Task: estimate the HSE06//r2SCAN+rVV10 result for Si(111) terminated with 1 ML H (one per top Si atom) and loaded with 1.7 HCl/nm² (1.15 nm² cell) (remark: a rebuilt layer, which a real surface needn't reach; r2SCAN+rVV10 missed its lab check on level shifts).
Answer: highest occupied level of the slab (relative to vacuum) -5.68 eV and lowest unoccupied level of the slab (relative to vacuum) -3.90 eV